Simulation summary

[r2SCAN] ordered Hf₀.₅Zr₀.₅O₂ (P2₁/c): optical dielectric constant calculated with r2SCAN = 4.70
[r2SCAN] In₂Te₆Zn₃ (R3): optical dielectric constant calculated with r2SCAN = 8.37
[r2SCAN] O₄SnZr (Cmmm): optical dielectric constant calculated with r2SCAN = 4.32
[r2SCAN] monoclinic aluminium niobate: optical dielectric constant calculated with r2SCAN = 3.83
[r2SCAN] lithium nitridoborate (P4₂/mnm): optical dielectric constant calculated with r2SCAN = 3.64
[r2SCAN] BiS₆Sb₃ (P2₁/m): optical dielectric constant calculated with r2SCAN = 11.59
[r2SCAN] CuGaMgTe₃ (Cm): optical dielectric constant calculated with r2SCAN = 8.78
[r2SCAN] Bi₂O₅Ti (Cmc2₁): optical dielectric constant calculated with r2SCAN = 5.08
[r2SCAN] O₅Sc₂Ti (Cmc2₁): optical dielectric constant calculated with r2SCAN = 4.40
[r2SCAN] Te₃Tl₂Zr (P2₁/m): optical dielectric constant calculated with r2SCAN = 15.30
[r2SCAN] BaO₉Si₄ (P6̄c2): optical dielectric constant calculated with r2SCAN = 2.75
[r2SCAN] In₄S₉Sb₂ (P2₁/m): optical dielectric constant calculated with r2SCAN = 7.67